Formula  Space group  System  Method  Result
MnNTa  P4/nmm  double counting: following, bands: r2scan, kelvin: 600  r2SCAN+DMFT at 600 K, paramagnetic  DMFT spectral gap in the paramagnetic state 0.0 eV; long-lived local magnetic moment (DMFT) 0.90 Bohr magnetons; DMFT local moment μ_loc (instantaneous) 2.01 Bohr magnetons
BaCaGeTe4  I-4  -  r2SCAN+rVV10  calculated direct gap E_g^dir 1.10 eV